crystal  symmetry  system  functional  result
YFe2O4  R-3m  (01-15) surface, ending in Fe over O, O and Y  r2SCAN  sphere-integrated magnetisation of the outermost iron atoms 3.19 Bohr magnetons
C14 MoFe<sub>2</sub>(0001) slab  -  top layer half a plane of Fe, then Mo  r2SCAN  sphere-integrated magnetisation of the outermost iron atoms 2.96 Bohr magnetons
UCu<sub>2</sub>Ge<sub>2</sub>(101) slab  #139  top layer half a plane of U, then Cu  r2SCAN  sphere-integrated magnetisation of the outermost uranium atoms 2.65 Bohr magnetons
MnAl2(PO4)2(OH)2·8H2O  P-1  (10-3) surface, ending in 2 O over O2H6  r2SCAN+U  sphere-integrated magnetisation of the outermost manganese atoms 4.20 Bohr magnetons
TiCrAs<sub>2</sub>(10-10) slab  #164  top layer As, then Ti  r2SCAN  sphere-integrated magnetisation of the outermost chromium atoms 3.18 Bohr magnetons
Co<sub>2</sub>Ir<sub>3</sub>(10-11) slab  #166  top layer half a plane of Ir, then Ir and Co  r2SCAN  sphere-integrated magnetisation of the outermost cobalt atoms 2.12 Bohr magnetons
K2NiZr2F12·6H2O  P21/c  (100) surface, ending in F over H  r2SCAN+U  sphere-integrated magnetisation of the outermost nickel atoms 1.73 Bohr magnetons
Cr<sub>3</sub>Rh(111) slab  #223  top layer half a plane of Rh, then 3 Cr  r2SCAN  sphere-integrated magnetisation of the outermost chromium atoms 3.34 Bohr magnetons
CoPd2Te2  Ibam  (010) surface, ending in Te over Pd  r2SCAN  sphere-integrated magnetisation of the outermost cobalt atoms 1.11 Bohr magnetons
ScFe2  Fd-3m  (111) surface, ending in half a plane of Fe over Sc  r2SCAN  sphere-integrated magnetisation of the outermost iron atoms 2.81 Bohr magnetons; sphere-integrated magnetisation of the outermost scandium atoms 0.59 Bohr magnetons
GaRuSbO<sub>6</sub>(100) slab  #102  top layer O (out of 3 O), then 2 O (out of 3 O) and GaRuSb  r2SCAN  sphere-integrated magnetisation of the outermost ruthenium atoms 0.00 Bohr magnetons
MgAlCrO<sub>4</sub> spinel(013) slab  #74  top layer half a plane of Cr, then 2 O  r2SCAN+U  sphere-integrated magnetisation of the outermost chromium atoms 2.80 Bohr magnetons